Calculated properties

crystal & space group & method & computed band gap [eV] \\
\hline
Sc$_{2}$Zn$_{2}$Sn intermetallic & P4/mbm, No. 127 & r2SCAN+SOC & 0.00 \\